InGaO3 in R-3, no. 148, -0.8% uniaxial deformation along [1-100] / PET-OMat-S (machine-learned potential) / ΔE vs. the undeformed cell: 0.504 meV atom⁻¹ / uniaxial normal stress (compression negative): -1.694 GPa
PdCo2Ni in Pmm2, no. 25 / vdW-DF-C09 / total magnetic moment per atom: 1.13 μB/atom
Tc2Al in I4/mmm, no. 139, -0.75% uniaxial deformation along [001] / r²SCAN / softest optical mode frequency at q = 0 (negative if unstable): 271.2 cm^-1
Li2V4O11 in C2/m, no. 12 / SevenNet-0+D3(BJ) (machine-learned potential) / volume per atom: 11.3 Å³/atom
PbSiAs2 in P3m1 / AM05+SOC / calculated band gap E_g: 0.00 eV
SbGa3N2AsP in Cm, no. 8 / HSE / calculated band gap E_g: 0.00 eV
InGaAs2 in P3m1, +1.5% biaxial strain in the (11-20) plane, other dimensions held / r²SCAN / ΔE vs. the undeformed cell: 4.890 meV atom⁻¹ / average of the two in-plane principal stresses (tension taken as positive): 2.080 GPa
Ba2AgAuBi2 in P-6m2, no. 187 / MACE-MPA-0 (machine-learned potential) / volume per atom: 33.5 Å³/atom
L12 Pt3Ga in Pm-3m, no. 221 / GGA-PBEsol / ρ_calc: 18.44 g/cm3 / average distance from each atom to its closest neighbor: 2.752 Å / lattice constant a: 3.893 Å / avg. NN distance at the Ga site (12 neighbors): 2.752 Å; vs lab value: a = 3.892 Å (γ', AuCu3 type)
PbSi2N4 in Pm / GLLB-SC / calculated band gap E_g: 1.83 eV
CaSrZrSnO6 in F-43m, no. 216 / r²SCAN / ρ_calc: 5.291 g/cm3 / average distance from each atom to its closest neighbor: 2.201 Å / lattice constant a: 8.165 Å / avg. NN distance at the Ca site (12 neighbors): 2.887 Å
CdZn3Se2Te2 in Pm, no. 6, +2.4% (001) biaxial strain, out-of-plane dimension fixed / BLYP+D3 / calculated direct gap E_g,dir: 0.548 eV
Ni5AgSn2 in Amm2, no. 38 / GGA-PBE / N(E) within ~0.2 eV of E_F: 0.614 states/eV per atom
W6CoCu in Pm-3 / MS2 (remark: doubtful) / formation enthalpy: 0.19 eV atom⁻¹
TiGaSb in Fdd2, no. 43 / GGA-PBEsol / volume per atom: 18.0 Å³/atom
LuLaRu6Si4 in P6/mmm, no. 191, -1% biaxial strain parallel to (0001) / PET-OMAD-S (machine-learned potential) / ΔE vs. the undeformed cell: 1.982 meV atom⁻¹ / average of the two in-plane principal stresses (tension taken as positive): -2.059 GPa